At the r2SCAN level, In4AsSb3 (space group Amm2) shows a ΔE relative to the Pmm2 configuration of 6.236 meV atom⁻¹.